First-principles data

r2SCAN+rVV10 gives amorphous Te$_{35}$As$_{33}$Sb$_{32}$ (remark: a learned potential made the glass; this method failed its lab check; its conductivities tend to be low) an Allen-Feldman thermal conductivity at room temperature of 0.148 W/m·K and a D$_{th}$ at room temperature of 0.117 mm²/s. r2SCAN+rVV10 predicts that amorphous S$_{50}$Te$_{37}$Sb$_{8}$Ge$_{5}$ (remark: a learned potential made the glass; this method failed its lab check; its conductivities tend to be low) has an Allen-Feldman thermal conductivity at room temperature of 0.147 W/m·K and a D$_{th}$ at room temperature of 0.115 mm²/s. r2SCAN+rVV10 predicts that amorphous Si$_{0.46}$N$_{0.19}$H$_{0.35}$ (1.956 g/cm3) (remark: a learned potential made the glass; this method failed its lab check; its conductivities tend to be low) has an Allen-Feldman thermal conductivity at room temperature of 0.509 W/m·K and a D$_{th}$ at room temperature of 0.302 mm²/s. r2SCAN+rVV10 gives amorphous Ta$_{2}$O$_{5}$-BaO-Ga$_{2}$O$_{3}$-GeO$_{2}$ (molar ratio 39.7:29:13:18.3) (remark: a learned potential made the glass; this method failed its lab check; its conductivities tend to be low) an Allen-Feldman thermal conductivity at room temperature of 0.566 W/m·K and a D$_{th}$ at room temperature of 0.268 mm²/s. r2SCAN+rVV10 gives amorphous Ta$_{2}$O$_{5}$-MgO-Al$_{2}$O$_{3}$ (molar ratio 62.2:31.9:5.9) (remark: a learned potential made the glass; this method failed its lab check; its conductivities tend to be low) an Allen-Feldman thermal conductivity at room temperature of 0.728 W/m·K and a D$_{th}$ at room temperature of 0.312 mm²/s. r2SCAN+rVV10 gives amorphous Hf$_{0.7}$La$_{0.23}$Al$_{0.07}$O$_{0.87}$N$_{0.65}$ (remark: a learned potential made the glass; this method failed its lab check; its conductivities tend to be low) an Allen-Feldman thermal conductivity at room temperature of 0.733 W/m·K and a D$_{th}$ at room temperature of 0.321 mm²/s. r2SCAN+rVV10 predicts that amorphous Al$_{2}$O$_{3}$-SiO$_{2}$-TeO$_{2}$ (molar ratio 11.7:11.2:77.1) (remark: a learned potential made the glass; this method failed its lab check; its conductivities tend to be low) has an Allen-Feldman thermal conductivity at room temperature of 0.545 W/m·K and a D$_{th}$ at room temperature of 0.269 mm²/s. r2SCAN+rVV10 predicts that amorphous Ta$_{2}$O$_{5}$-SiO$_{2}$-ZrO$_{2}$-Y$_{2}$O$_{3}$ (molar ratio 25:39.5:28.9:6.6) (remark: a learned potential made the glass; this method failed its lab check; its conductivities tend to be low) has an Allen-Feldman thermal conductivity at room temperature of 0.689 W/m·K and a D$_{th}$ at room temperature of 0.320 mm²/s. r2SCAN+rVV10 predicts that amorphous Si$_{0.44}$C$_{0.21}$H$_{0.35}$ (1.864 g/cm3) (remark: a learned potential made the glass; the alloy has partly unmixed; this method failed its lab check; its conductivities tend to be low) has an Allen-Feldman thermal conductivity at room temperature of 0.479 W/m·K and a D$_{th}$ at room temperature of 0.288 mm²/s. r2SCAN+rVV10 gives amorphous Se$_{33}$Te$_{25}$Ga$_{24}$Sb$_{18}$ (remark: a learned potential made the glass; this method failed its lab check; its conductivities tend to be low) an Allen-Feldman thermal conductivity at room temperature of 0.159 W/m·K and a D$_{th}$ at room temperature of 0.124 mm²/s. r2SCAN+rVV10 predicts that amorphous Al$_{2}$O$_{3}$-La$_{2}$O$_{3}$-HfO$_{2}$ (molar ratio 36.6:26:37.4) (remark: a learned potential made the glass; this method failed its lab check; its conductivities tend to be low) has an Allen-Feldman thermal conductivity at room temperature of 0.763 W/m·K and a D$_{th}$ at room temperature of 0.341 mm²/s. r2SCAN+rVV10 predicts that amorphous SiO$_{2}$-P$_{2}$O$_{5}$-Al$_{2}$O$_{3}$ (molar ratio 83:8.8:8.2) (remark: a learned potential made the glass; the cells have voids; this method failed its lab check; its conductivities tend to be low) has an Allen-Feldman thermal conductivity at room temperature of 0.920 W/m·K and a D$_{th}$ at room temperature of 0.535 mm²/s.